At the r2SCAN level, an O vacancy with added F near the interface of orthorhombic Hf0.5Zr0.5O2(100) on amorphous SiO2 (1.8 Å into the orthorhombic Hf0.5Zr0.5O2 from interface 1) (remark: one site in one model; the same calculation in HSE06 missed its lab check) shows a (+1/0) charge transition level above the VBM of orthorhombic Hf0.5Zr0.5O2 of 4.31 eV.